Computed values

formula  system  lab value  theory  theoretical bandgap energy [eV]
cadmium(II) telluride(110)  6.9 Å film  bulk CdTe (F-43m): band gap = 1.44 eV (298 K)  HSE06@PBE  2.24